DFT results

At the r2SCAN meta-GGA level, SrZrO<sub>3</sub> (space group P4mm, #99) shows an electron–LO-phonon coupling constant α<sub>e</sub> of 2.98, a polaronic binding energy of a conduction electron of 192 meV, a polaron effective mass m*<sub>p</sub> (electron) of 1.3 m₀, a Fröhlich α (holes) of 4.95, a h⁺ polaron binding energy of 328 meV and an average ħω_LO of 62 meV. At the HSE06 + SOC level, electrons in Lu6WO12 (space group R-3) (remark: The electrons are so heavy that they may hop rather than move in bands, which the calculation assumes) shows a thermoelectric power at room temperature and a carrier density of 1e+18 cm⁻³ of -739 μV/K, a thermoelectric power at room temperature and a carrier density of 1e+19 cm⁻³ of -540 μV/K, a thermoelectric power at room temperature and a carrier density of 1e+20 cm⁻³ of -341 μV/K and a thermoelectric power at room temperature and a carrier density of 1e+21 cm⁻³ of -136 μV/K. At the r2SCAN meta-GGA level, Ba2AgScO4 (space group P4/mmm) shows an Ag RMS displacement per axis at 298 K of 0.103 angstrom, a Ba RMS displacement per axis at 298 K of 0.090 angstrom, a Sc RMS displacement per axis at 298 K of 0.077 angstrom and an O RMS displacement per axis at 298 K of 0.108 angstrom. At the r2SCAN+rVV10 level, SiTe<sub>2</sub> (space group I-42d, #122) shows a heat capacity per unit mass at constant volume and 298 K of 0.243 J g⁻¹ K⁻¹. At the r2SCAN+rVV10 and HSE06 level, C<sub>2</sub>H<sub>10</sub>F<sub>10</sub>N<sub>2</sub>Np<sub>2</sub> (space group C2/c, #15) shows a wavenumber of the highest-lying longitudinal polar phonon of 3312 cm^-1. At the r2SCAN meta-GGA level, MgZnPdO<sub>4</sub> (space group Imma, #74) shows a Mg-projected mean phonon frequency of 358 cm^-1, a Zn-projected mean phonon frequency of 180 cm^-1, a Pd-projected mean phonon frequency of 269 cm^-1 and an O-projected mean phonon frequency of 481 cm^-1. At the HSE06 hybrid DFT level, the Rh 3d5/2 core level of Nb3Rh (space group Pm-3n) shows a binding energy with respect to E<sub>F</sub> of 305.79 eV. At the r2SCAN + SOC level, electrons in C12H6N4O2Zn (space group Pc) (remark: The electrons are so heavy that they may hop rather than move in bands, which the calculation assumes) shows a thermoelectric power at 900 K and a carrier density of 1e+18 cm⁻³ of -753 μV/K, a thermoelectric power at 900 K and a carrier density of 1e+19 cm⁻³ of -554 μV/K, a thermoelectric power at 900 K and a carrier density of 1e+20 cm⁻³ of -355 μV/K and a thermoelectric power at 900 K and a carrier density of 1e+21 cm⁻³ of -148 μV/K.